Simulation summary

Br-terminated Ge(111) with one Br per top-layer Ge atom, etch step (*Ge)3GeBr + Cl2(g) → (*Ge)2GeBrCl + *GeCl (Cl2 breaking the Ge-Ge back bond), 1.25 nm² surface cell; r2SCAN+rVV10 (remark: other bonds change too); zero-point vibrational energy correction to the reaction energy, separated reactants to product -0.02 eV
SOCl₂ on the 0.25 ML fcc-O (2×2) precovered Ir(111) surface, molecular adsorbate, areal density 0.98 nm⁻²; rev-vdW-DF2 (remark: not checked against measurements; at best metastable, as a reacted form is lower in r2SCAN+rVV10); ΔE_ads (negative means binding) -1.05 eV
a-InGaZnO₄ (cooling rate 270 K/ps), Ga atom (with a share of the trapped electrons; neighbours O at 1.86, 1.86 and 1.87 Å; nearest metal Zn at 2.53 Å; 1.71 Å from the defect) at an O vacancy with one H 2.1 Å away (charge -1; as H on metal; the missing O was bonded to 1 Ga and 3 Zn; the metals nearest to the vacant site are Ga at 1.7 Å, Zn at 1.8 Å, Zn at 2.0 Å, Zn at 2.6 Å and Zn at 2.7 Å); r2SCAN (remark: not checked against measurements; a learned potential made the glass; it may ionize in a larger cell; metals trap two of the electrons, and in HSE06 such forms are almost never as stable as charge +1; includes a lasting rearrangement of the glass; without the cell's charged background, about 0.2 eV higher per unit of positive charge; with the core hole its sign may differ); initial-state Ga 1s core-level shift (CLS) from the mean Ga binding energy in the defect-free film -0.35 eV; initial-state Ga 1s core-level binding energy shift relative to the same atom in the defect-free structure -0.07 eV
gaseous NbCl5(NCMe), name: (acetonitrile)pentachloroniobium; PBE0-D3(BJ)//ωB97X-D3(BJ) (remark: not checked against measurements; the ion may have a lower form); AEA (anion consists of loosely bound fragments) 2.86 eV
ordered GeSe₀.₇₅S₀.₂₅ (#2), sodium at the germanium position (NaGe), ordered alloy, 2i site coordinated by 1 S and 2 Se, mean distance 2.53 Å; DD-RSH-CAM; distance between Na and its nearest neighbor S in the -1 charge state 2.79 Å; distance of the Na atom from the lattice site, charge -1 0.32 Å
β-Si₃N₄(0001) surface without terminating groups, etch step SF6(g) → F (on 1 Si) + SF5 (on 1 N and 1 Si) (SF6 breaking its S-F bond), 1.50 nm² surface cell; r2SCAN+rVV10 (remark: the surface is metastable, as it has a lower form); change in perpendicular dipole moment per cell from the starting surface to the end of the step (positive towards the vacuum, any evolved gas removed) 0.14 e Å
reaction Ni(CH2CHCH2)(Cp)* → Ni(CH2CHCH)(Cp)* + H* on Ni/Si-terminated NiSi(010) (axes b < a < c); rev-vdW-DF2 (remark: this method puts whole depositions too far uphill; an adsorbate's ring lies on the surface, and has nearly left its metal); energy of reaction with all species adsorbed separately -0.61 eV
Cu (Fm-3m), randomly placed Zr atoms on Cu sites, 5.8 per 100 lattice sites, atoms at rest, averaged over directions; LDA + Kubo-Greenwood on PBEsol geometries; residual resistivity ρ0 67.2 μΩ-cm; residual electrical resistivity normalized by defect concentration 12 μΩ cm per % of sites